Calculated properties

rutile tin(IV) oxide (space group P4$_2$/mnm, no. 136), substitutional N impurity at the O site, charge +3, spin 1, about C1 symmetry, nucleus: Sn with 6 O at 1.98 to 2.31 Å, 2.99 Å from the atom with the most spin by hybrid DFT (HSE06) (remark: this charge is never the stable one; the isotropic part lacks core polarization) => principal ¹¹⁹Sn hyperfine coupling constant of smallest magnitude -58.3 MHz, intermediate-magnitude principal component of the tin-119 hyperfine interaction -58.6 MHz, principal ¹¹⁹Sn hyperfine coupling constant of largest magnitude -85.0 MHz